Computed values

amorphous In-Ga-Zn oxide (In:Ga:Zn = 1:3:6), O atom (bonded to 1 Ga and 3 Zn; 3.13 Å from the defect) at an O vacancy holding two H (charge 0; as two H on metals; the missing O was bonded to 4 Zn; nearest metals Zn at 1.8 Å, Zn at 2.1 Å, Zn at 2.4 Å, Zn at 2.8 Å and Ga at 3.4 Å) by r2SCAN (remark: not checked against measurements; a learned potential made the glass; with the core hole its sign may differ) -> initial-state O 1s binding-energy shift (relative to its element's mean in the defect-free film) -0.42 eV, initial-state O 1s binding-energy shift (relative to the same atom without the defect) 0.08 eV
amorphous indium zinc oxide with an atomic In:Zn ratio of 5:1, O atom (bonded to 3 In and 1 Zn; 3.27 Å from the defect) at an O vacancy with one H 2.1 Å away (charge -1; as H on metal; the missing O was bonded to 3 In; the metals nearest to the vacant site are In at 1.7 Å, In at 1.8 Å, In at 2.2 Å, In at 3.6 Å and In at 3.9 Å) by r2SCAN (remark: not checked against measurements; a learned potential made the glass; the structure isn't a minimum in HSE06; metals trap two of the electrons, and in HSE06 such forms are almost never as stable as charge +1; without the cell's charged background, about 0.2 eV higher per unit of positive charge; with the core hole its sign may differ) -> initial-state O 1s binding-energy shift (relative to its element's mean in the defect-free film) 0.70 eV, initial-state O 1s binding-energy shift (relative to the same atom without the defect) -0.06 eV
amorphous In-Ga-Zn oxide (In:Ga:Zn = 2:3:1), O atom (bonded to 2 In and 2 Zn; 3.74 Å from the defect) at an O vacancy with one H 2.5 Å away (charge -1; as H on metal; the missing O was bonded to 2 In, 1 Ga and 1 Zn; the metals nearest to the vacant site are In at 1.6 Å, Ga at 1.7 Å, Zn at 2.3 Å, In at 2.6 Å and In at 3.5 Å) by r2SCAN (remark: not checked against measurements; a learned potential made the glass; metals trap two of the electrons, and in HSE06 such forms are almost never as stable as charge +1; without the cell's charged background, about 0.2 eV higher per unit of positive charge; with the core hole its sign may differ) -> initial-state O 1s binding-energy shift (relative to its element's mean in the defect-free film) 0.17 eV, initial-state O 1s binding-energy shift (relative to the same atom without the defect) -0.16 eV
amorphous gallium zinc oxide with an atomic Ga:Zn ratio of 2:1, O atom (bonded to 1 Ga and 2 Zn; 2.68 Å from the defect) at interstitial H (charge -1; as a hydroxyl; nearest metals Zn at 2.2 Å, Zn at 2.5 Å, Ga at 2.5 Å, Ga at 2.7 Å and Ga at 2.7 Å) by r2SCAN (remark: not checked against measurements; a learned potential made the glass; the structure isn't a minimum in HSE06; metals trap two of the electrons; includes a lasting rearrangement of the glass; without the cell's charged background, about 0.2 eV higher per unit of positive charge; with the core hole its sign may differ) -> initial-state O 1s binding-energy shift (relative to its element's mean in the defect-free film) -0.34 eV, initial-state O 1s binding-energy shift (relative to the same atom without the defect) -0.19 eV
amorphous gallium zinc oxide with an atomic Ga:Zn ratio of 1:1, O atom (bonded to 4 Zn; 3.63 Å from the defect) at interstitial H (charge -1; as a hydroxyl; nearest metals Zn at 2.5 Å, Zn at 2.6 Å, Zn at 3.0 Å, Ga at 3.0 Å and Zn at 3.2 Å) by r2SCAN (remark: not checked against measurements; a learned potential made the glass; metals trap two of the electrons; without the cell's charged background, about 0.2 eV higher per unit of positive charge; with the core hole its sign may differ) -> initial-state O 1s binding-energy shift (relative to its element's mean in the defect-free film) -0.62 eV, initial-state O 1s binding-energy shift (relative to the same atom without the defect) -0.13 eV
amorphous indium gallium oxide with an atomic In:Ga ratio of 1:5, O atom (bonded to 1 In and 2 Ga; 3.07 Å from the defect) at interstitial H (charge +1; as a hydroxyl; nearest metals Ga at 2.4 Å, Ga at 2.5 Å, Ga at 2.6 Å, Ga at 3.0 Å and Ga at 3.4 Å) by r2SCAN (remark: not checked against measurements; a learned potential made the glass; without the cell's charged background, about 0.2 eV higher per unit of positive charge; with the core hole its sign may differ) -> initial-state O 1s binding-energy shift (relative to its element's mean in the defect-free film) -0.37 eV, initial-state O 1s binding-energy shift (relative to the same atom without the defect) 0.03 eV
amorphous multicomponent oxide with In, Ga and Zn cations in a mole ratio of 1:4:1, O atom (bonded to 2 Ga and 1 Zn; 3.67 Å from the defect) at interstitial H (charge -1; as a hydroxyl; nearest metals Ga at 2.5 Å, Zn at 2.5 Å, Ga at 2.5 Å, Ga at 2.5 Å and Ga at 2.7 Å) by r2SCAN (remark: not checked against measurements; a learned potential made the glass; metals trap two of the electrons, and in HSE06 such forms are almost never as stable as charge +1; includes a lasting rearrangement of the glass; without the cell's charged background, about 0.2 eV higher per unit of positive charge; with the core hole its sign may differ) -> initial-state O 1s binding-energy shift (relative to its element's mean in the defect-free film) -0.38 eV, initial-state O 1s binding-energy shift (relative to the same atom without the defect) 0.14 eV
amorphous In-Ga-Zn oxide (In:Ga:Zn = 5:1:3), O atom (bonded to 1 In and 3 Zn; 3.92 Å from the defect) at interstitial H (charge -1; as a hydroxyl; nearest metals Zn at 2.6 Å, In at 2.6 Å, Ga at 2.6 Å, Zn at 2.6 Å and Ga at 2.7 Å) by r2SCAN (remark: not checked against measurements; a learned potential made the glass; it may ionize in a larger cell; metals trap two of the electrons, and in HSE06 such forms are almost never as stable as charge +1; includes a lasting rearrangement of the glass; without the cell's charged background, about 0.2 eV higher per unit of positive charge; with the core hole its sign may differ) -> initial-state O 1s binding-energy shift (relative to its element's mean in the defect-free film) 0.00 eV, initial-state O 1s binding-energy shift (relative to the same atom without the defect) 0.03 eV
amorphous In-Ga-Zn oxide (In:Ga:Zn = 1:1:2), O atom (bonded to 1 In, 1 Ga and 1 Zn; 3.67 Å from the defect) at interstitial H (charge -1; as a hydroxyl; nearest metals Zn at 2.5 Å, Zn at 2.6 Å, Ga at 2.7 Å, In at 2.9 Å and Zn at 3.0 Å) by r2SCAN (remark: not checked against measurements; a learned potential made the glass; metals trap two of the electrons, and in HSE06 such forms are almost never as stable as charge +1; includes a lasting rearrangement of the glass; without the cell's charged background, about 0.2 eV higher per unit of positive charge; with the core hole its sign may differ) -> initial-state O 1s binding-energy shift (relative to its element's mean in the defect-free film) 0.35 eV, initial-state O 1s binding-energy shift (relative to the same atom without the defect) 0.12 eV
amorphous indium zinc oxide with an atomic In:Zn ratio of 1:1, O atom (of a hydroxyl; neighbours In at 2.19 Å (which has 6 O), In at 2.22 Å (6 O); H at 0.974 Å; 0.97 Å from the defect) at interstitial H (charge -1; as a hydroxyl; nearest metals Zn at 2.6 Å, Zn at 2.6 Å, In at 2.7 Å, In at 2.7 Å and Zn at 3.0 Å) by r2SCAN (remark: not checked against measurements; a learned potential made the glass; it may ionize in a larger cell; metals trap two of the electrons, and in HSE06 such forms are almost never as stable as charge +1; includes a lasting rearrangement of the glass; without the cell's charged background, about 0.2 eV higher per unit of positive charge; with the core hole its sign may differ) -> initial-state O 1s binding-energy shift (relative to its element's mean in the defect-free film) 0.19 eV, initial-state O 1s binding-energy shift (relative to the same atom without the defect) 0.25 eV
amorphous In-Zn oxide (In:Zn = 2:1), O atom (bonded to 2 In and 2 Zn; 2.52 Å from the defect) at an O vacancy holding one H (charge -1; as H on metal; the missing O was bonded to 3 In and 1 Zn; nearest metals In at 1.9 Å, In at 2.1 Å, In at 2.6 Å, Zn at 2.7 Å and In at 2.9 Å) by r2SCAN (remark: not checked against measurements; a learned potential made the glass; it may ionize in a larger cell; metals trap two of the electrons, and in HSE06 such forms are almost never as stable as charge +1; without the cell's charged background, about 0.2 eV higher per unit of positive charge; with the core hole its sign may differ) -> initial-state O 1s binding-energy shift (relative to its element's mean in the defect-free film) -0.23 eV, initial-state O 1s binding-energy shift (relative to the same atom without the defect) -0.74 eV
amorphous indium gallium oxide with an atomic In:Ga ratio of 1:1, O atom (bonded to 1 In and 2 Ga; 3.36 Å from the defect) at an O vacancy holding one H (charge +1; as H on metal; the missing O was bonded to 3 In and 1 Ga; nearest metals In at 2.5 Å, In at 2.5 Å, In at 2.7 Å, Ga at 2.7 Å and In at 3.0 Å) by r2SCAN (remark: not checked against measurements; a learned potential made the glass; includes a lasting rearrangement of the glass; without the cell's charged background, about 0.2 eV higher per unit of positive charge; with the core hole its sign may differ) -> initial-state O 1s binding-energy shift (relative to its element's mean in the defect-free film) 0.64 eV, initial-state O 1s binding-energy shift (relative to the same atom without the defect) 0.30 eV
a-InGaZnO<sub>4</sub> at a low density of 4.75 g/cm³, O atom (bonded to 1 Ga and 3 Zn; to 1 Ga and 2 Zn without the defect; 3.58 Å from the defect) at interstitial H (charge -1; as a hydroxyl; nearest metals Zn at 2.6 Å, Zn at 2.7 Å, In at 3.0 Å, Ga at 3.5 Å and In at 3.8 Å) by r2SCAN (remark: not checked against measurements; a learned potential made the glass; the structure isn't a minimum in HSE06; metals trap two of the electrons, and in HSE06 such forms are almost never as stable as charge +1; includes a lasting rearrangement of the glass; without the cell's charged background, about 0.2 eV higher per unit of positive charge; with the core hole its sign may differ) -> initial-state O 1s binding-energy shift (relative to its element's mean in the defect-free film) 0.25 eV, initial-state O 1s binding-energy shift (relative to the same atom without the defect) 0.91 eV
amorphous indium gallium oxide with an atomic In:Ga ratio of 3:1, O atom (bonded to 4 In; 3.45 Å from the defect) at an O vacancy holding one H (charge -1; as H on metal; the missing O was bonded to 4 In; nearest metals In at 2.0 Å, In at 2.3 Å, In at 2.3 Å, In at 2.3 Å and In at 3.6 Å) by r2SCAN (remark: not checked against measurements; a learned potential made the glass; it may ionize in a larger cell; metals trap two of the electrons, and in HSE06 such forms are almost never as stable as charge +1; without the cell's charged background, about 0.2 eV higher per unit of positive charge; with the core hole its sign may differ) -> initial-state O 1s binding-energy shift (relative to its element's mean in the defect-free film) 0.22 eV, initial-state O 1s binding-energy shift (relative to the same atom without the defect) -0.23 eV
amorphous In-Ga oxide (In:Ga = 2:1), O atom (bonded to 2 In and 2 Ga; to 2 In and 1 Ga without the defect; 2.53 Å from the defect) at an O vacancy holding two H (charge 0; as two H on metals; the missing O was bonded to 2 In and 2 Ga; nearest metals In at 1.9 Å, Ga at 2.1 Å, In at 2.1 Å, Ga at 2.9 Å and Ga at 3.4 Å) by r2SCAN (remark: not checked against measurements; a learned potential made the glass; includes a lasting rearrangement of the glass; with the core hole its sign may differ) -> initial-state O 1s binding-energy shift (relative to its element's mean in the defect-free film) -0.25 eV, initial-state O 1s binding-energy shift (relative to the same atom without the defect) -0.14 eV
amorphous indium gallium oxide with an atomic In:Ga ratio of 1:2, O atom (bonded to 1 In and 2 Ga; 2.92 Å from the defect) at an O vacancy holding one H (charge -1; as H on metal; the missing O was bonded to 1 In and 2 Ga; nearest metals Ga at 1.6 Å, In at 1.7 Å, Ga at 2.1 Å, Ga at 3.2 Å and Ga at 3.8 Å) by r2SCAN (remark: not checked against measurements; a learned potential made the glass; metals trap two of the electrons, and in HSE06 such forms are almost never as stable as charge +1; without the cell's charged background, about 0.2 eV higher per unit of positive charge; with the core hole its sign may differ) -> initial-state O 1s binding-energy shift (relative to its element's mean in the defect-free film) -0.55 eV, initial-state O 1s binding-energy shift (relative to the same atom without the defect) -0.06 eV